Simulation summary

aluminum oxychloride, ultrathin sheet, on the lattice of VOCl; AM05; EA: 2.5 eV
bismuth telluride, ultrathin sheet, +1% biaxial strain in its plane; PW91; EA: 4.6 eV
Bi<sub>3</sub>SbS<sub>3</sub>Te<sub>3</sub>, ultrathin sheet, +1% biaxial strain in its plane; PBE+D3 (remark: doubtful); EA: 4.8 eV
CoNbS<sub>4</sub>, ultrathin sheet, +1.5% uniaxial strain along a shortest lattice vector; r2SCAN; EA: 5.3 eV